Simulation summary

Li4PdNp3S8 (space group C2/m) by r²SCAN => palladium site moment -0.04 Bohr magnetons
CeGd4N5 (space group I4/m) by r²SCAN => cerium site moment 0.41 Bohr magnetons, gadolinium site moment 6.94 Bohr magnetons